Computed values

Formula, Space group, System, Method, Remark, Result
amorphous InGaZnO4 of low density (5.53 g/cm³), -, "In atom (with a share of the trapped electrons; neighbours O at 2.17, 2.23, 2.29 and 2.30 Å; nearest metal Zn at 3.01 Å; 4.04 Å from the defect) at interstitial H (charge -1; as a hydroxyl; nearest metals Ga at 2.3 Å, Zn at 2.4 Å, Zn at 2.7 Å, Ga at 2.8 Å and In at 2.9 Å)", HSE06 ΔSCF on r2SCAN geometries, "not checked against measurements; a learned potential made the glass; metals trap two of the electrons, and in HSE06 such forms are almost never as stable as charge +1; without the cell's charged background, about 0.2 eV higher per unit of positive charge", In 3d core-level binding energy shift relative to the In average in the defect-free film -0.25 eV
bixbyite In2O3, Ia-3, "H interstitial paired with a Si dopant on an In site, charge +2, on the In site with 6 O at 2.13 to 2.23 Å, atom: In with 6 O at 2.08 to 2.57 Å, 3.8 Å from the defect", HSE06 ΔSCF on r2SCAN geometries, "such values missed their lab check, which had only other elements", indium 3d core-electron binding energy minus its value at the same site in the defect-free lattice 0.91 eV; In 3d core-level binding energy shift relative to the average over In sites in the perfect crystal 0.93 eV
amorphous InGaZnO_x (In/Ga/Zn molar ratio 2/1/1), -, "In atom (with a share of the trapped electrons; neighbours O at 2.10, 2.15, 2.15 and 2.18 Å; nearest metal In at 2.91 Å; 1.9 Å from the defect) at an O vacancy (charge 0; the missing O was bonded to 4 In; nearest metals In at 1.9 Å, In at 2.2 Å, In at 2.6 Å, In at 2.7 Å and Zn at 3.2 Å)", LAK ΔSCF on r2SCAN geometries, not checked against measurements; a learned potential made the glass, In 3d core-level binding energy shift relative to the In average in the defect-free film -0.47 eV
amorphous InGaZnO_x (In/Ga/Zn molar ratio 4/2/3), -, metal atom (of those within 4 Å) whose 1s level changes most at an O vacancy (charge +2), HSE06 ΔSCF on r2SCAN geometries, "not checked against measurements; a learned potential made the glass; without the cell's charged background, about 0.2 eV higher per unit of positive charge; some sites include a lasting rearrangement of the glass", "avg. ΔBE(In 3d) (8 In sites, vs. mean In BE of the defect-free film) 0.61 eV; In 3d CLS (min. of 8 In sites, site BE minus average In BE in the defect-free film) 0.38 eV; In 3d core-level binding energy shift relative to the In average in the defect-free film (maximum over 8 sites where the atom is In) 0.78 eV; mean In 3d binding energy of the 3 sites bound to 4 O minus that of all In atoms in the defect-free film 0.71 eV; mean In 3d binding energy of the 5 sites bound to 5 O minus that of all In atoms in the defect-free film 0.54 eV"
amorphous InGaZnO_x (In/Ga/Zn molar ratio 2/2/1), -, "In atom (with a share of the trapped electrons; neighbours O at 2.15, 2.17, 2.20 and 2.34 Å; nearest metal In at 2.85 Å; 2.62 Å from the defect) at interstitial H (charge -1; as a hydroxyl; nearest metals Ga at 2.4 Å, In at 2.6 Å, In at 2.6 Å, In at 2.6 Å and In at 2.9 Å)", LAK ΔSCF on r2SCAN geometries, "not checked against measurements; a learned potential made the glass; it may ionize in a larger cell; metals trap two of the electrons, and in HSE06 such forms are almost never as stable as charge +1; without the cell's charged background, about 0.2 eV higher per unit of positive charge", In 3d core-level binding energy shift relative to the In average in the defect-free film -0.60 eV
amorphous In-Ga oxide (In:Ga = 1:1), -, "In atom (with a share of the trapped electrons; neighbours O at 2.16, 2.18, 2.23 and 2.32 Å; nearest metal In at 2.94 Å; 2.05 Å from the defect) at an O vacancy (charge 0; the missing O was bonded to 4 In; nearest metals In at 1.7 Å, In at 2.1 Å, In at 2.5 Å, In at 2.6 Å and Ga at 3.8 Å)", r2SCAN ΔSCF, not checked against measurements; a learned potential made the glass; includes a lasting rearrangement of the glass, In 3d core-level binding energy shift relative to the In average in the defect-free film -0.45 eV
a-SiO2/a-InGaZnO4 stack, -, In atom (bonded to 5 O at 1.99 to 2.34 Å; 2.9 Å from the defect's centre; 0.5 Å into the amorphous SiO2 from the interface) at an O vacancy with added Cl (charge +1; 0.6 Å into the amorphous InGaZnO4 from the interface) in a stack, r2SCAN ΔSCF on HSE06 geometries, atoms' shifts narrowly missed their lab check; one small model of the interface; includes a wider rearrangement of the stack; includes this model's interface dipole, ΔEB(In 3d) referenced to the average line position inside the a-InGaZnO4 layer without the defect 0.50 eV